Computed values

amorphous Al80Zr20 oxide
functional: r2SCAN+rVV10
remark: a learned potential made the glass
mass density ρm: 3.781 g/cc
Young's modulus: 149 GPa
average cation coordination number: 5.02
avg. bond length: 1.892 Å
formation energy: -3.32 eV/atom

SiC:H glass (12 at.% Si, 71 at.% C and 17 at.% H, 1.800 g/cc)
functional: r2SCAN+rVV10
remark: a learned potential made the glass
Young's modulus: 118 GPa
mean coordination number: 3.20
avg. bond length: 1.603 Å
formation energy: 0.389 eV/atom
pressure (−Tr(σ)/3): -2.1 GPa

Hf22.9Si6.7Sr5.6O64.8 glass
functional: r2SCAN with HSE06's shift
remark: a learned potential made the glass
calculated Eg (Tauc): 5.58 eV
index of refraction (n) for 633 nm light: 1.910

Si23.9Na8.7P3Ba2.3O62 glass
functional: r2SCAN+rVV10
remark: a learned potential made the glass
mass density ρm: 2.546 g/cc
Young's modulus: 47.7 GPa
average cation coordination number: 4.37
avg. bond length: 1.932 Å
formation energy: -2.83 eV/atom

germanium-arsenic-selenium glass (19 at.% Ge, 23 at.% As and 58 at.% Se)
functional: r2SCAN+rVV10
remark: a learned potential made the glass
mass density ρm: 4.303 g/cc
Young's modulus: 16.3 GPa
mean coordination number: 2.61
avg. bond length: 2.409 Å
formation energy: -0.122 eV/atom

germanium-antimony-selenium glass (25 at.% Ge, 5 at.% Sb and 70 at.% Se)
functional: r2SCAN with HSE06's shift
remark: a learned potential made the glass
index of refraction (n) for 1550 nm light: 2.516

Hf14La10.8Ti6.5Sc4.7O64.1 glass
functional: r2SCAN with HSE06's shift
remark: a learned potential made the glass
calculated Eg (Tauc): 4.49 eV
index of refraction (n) for 633 nm light: 2.107

Ga22.1Sn12.9Zn3O62 glass
functional: DFT (r2SCAN)
remark: a learned potential made the glass
static dielectric constant ε0: 12.6

amorphous Si86C14 at 2.503 g/cm³
functional: r2SCAN+rVV10
remark: a learned potential made the glass
Young's modulus: 139 GPa
avg. bond length: 2.236 Å
formation energy: 0.266 eV/atom
pressure (−Tr(σ)/3): -0.31 GPa

Ta19.5Zn10.4Ti3.7O66.4 glass
functional: DFT (r2SCAN)
remark: a learned potential made the glass
static dielectric constant ε0: 19.3

Si39.3Zr3O4N53.7 glass
functional: r2SCAN+rVV10
remark: a learned potential made the glass
mass density ρm: 3.271 g/cc
Young's modulus: 242 GPa
average cation coordination number: 4.15
avg. bond length: 1.784 Å
formation energy: -1.23 eV/atom

Ta12.3Ba8.5Si8.2Zr5.1O65.9 glass
functional: DFT (r2SCAN)
remark: a learned potential made the glass
static dielectric constant ε0: 13.9